According to GGA-PBEsol, InGa4P2As3 (space group R3m) has a C13 of 35.38 GPa, a C33 of 145.9 GPa, a C44 of 36.68 GPa, a Poisson's ratio (Voigt–Reuss–Hill average) of 0.254, an empirical-model Hv of 6.296 GPa and a polycrystalline longitudinal elastic wave velocity v_l of 5.039 km s⁻¹.
According to GGA-PBEsol, trigonal SrCa2O3 (space group P-3m1) has a C13 of 61.92 GPa, a C33 of 200.1 GPa, a C44 of 74.91 GPa, a Poisson's ratio (Voigt–Reuss–Hill average) of 0.229, a polycrystalline longitudinal elastic wave velocity v_l of 7.031 km s⁻¹ and a shear sound speed (polycrystalline) of 4.171 km s⁻¹.